| crystal | system | theory | remark | drop in κ$_{lat}$ at room temperature [%] | Δ(1/κ) at room temperature [m K/kW] |
|---|---|---|---|---|---|
| 3C-SiC | arsenic interstitial defect, N$_{defect}$ = 1e20 cm^-3, charge state +5, free-carrier scattering omitted | HSE06 (partly with r²SCAN force constants) + T-matrix and Boltzmann transport | the same calculation in r2SCAN missed its lab check on dopants that give free carriers; the defect's scattering is probably a little low; may not be converged in the phonon mesh | 64 | 3.3 |